Simulation summary

According to BEEF-vdW, the (101̄0) face of Fe₆SiGe₂ [P6̄2m] (22.3 Å slab) has an electron work function of 4.79 eV.
According to rVV10, a 2D sheet of VOBr₂ [Immm] (number of layers: 2) has an electron work function of 6.14 eV.
At the HSE06 level, the (100) face of SrPd₂InSn [P4/nmm] (9.3 Å slab) shows an electron work function of 3.76 eV.
According to LDA, the (100) face of Ir₃Ni [I4/mmm] (3.7 Å slab) has an electron work function of 5.49 eV.
According to LDA, the (010) face of Zr₂IrP [P2₁/m] (7.6 Å slab) has an electron work function of 3.58 eV.
According to PBEsol, the (001) face of Sc₂Zr₃Ni₂ [C2/m] (15.0 Å slab) has an electron work function of 3.07 eV.
According to r2SCAN+SOC, the (110) surface of V5Mo4Rh [P4/mmm] (8.6 Å film) has an electron work function of 4.68 eV.
According to v2-sregTM, a (001) slab of MgPd₂As (approximately 8 Å thick, indexed in the unit cell of the ordered structure) has an electron work function of 4.54 eV.
At the PBEsol level, the (110) face of Hf₃GaN [Cmcm] (12.7 Å slab) shows an electron work function of 3.54 eV.
According to BEEF-vdW, the (110) face of L10 VPt (17.0 Å slab) has an electron work function of 4.90 eV.
At the HSE06 level, the (100) face of Ta₄Cr [I4/m] (3.6 Å slab) (remark: doubtful) shows an electron work function of 3.86 eV.
At the LDA level, the (010) surface of AgSn2Se3 [Immm] (8.6 Å film) shows an electron work function of 4.64 eV.